Simulation summary

We ran r²SCAN+U on NiTa2Te2O10 (P-1) and found that its sizes of spin moments (with spin-orbit coupling, Ni) is 1.72 μB.